Calculated properties

interstitial Si near the interface of Si4O5N2 on Si(001), 1.6 Å into the Si from interface 1, bonded to 1 N + 1 O + 1 Si at charge +2, bonded to 2 Si at charge -1 / DFT-HSE06 (remark: one site in one model; one charge is only metastable; the defect moves or rebonds away from this site; this method missed its lab check; includes rebonding) / vertical transition level relative to the Si valence band maximum, q = +1 → 0: 0.57 eV / relaxation energy after the vertical transition from charge +1 to 0: 1.43 eV / ΔQ (+1/0): 21.6 amu^½ Å
V_O near the interfaces of a HfO<sub>2</sub>/SiO<sub>2</sub> bilayer on Si(110), Si-coordinated site (CN = 2) in a-SiO<sub>2</sub>, d = 0.2 Å from interface 1, upper Si(110) face in contact with SiO<sub>2</sub> / DFT-HSE06 (remark: one site in one model; one charge is only metastable; not converged with the cell's size; this method missed its lab check) / vertical transition level relative to the Si valence band maximum, q = -2 → -1: 0.99 eV / relaxation energy after the vertical transition from charge -2 to -1: 0.34 eV / ΔQ (-1/-2): 2.9 amu^½ Å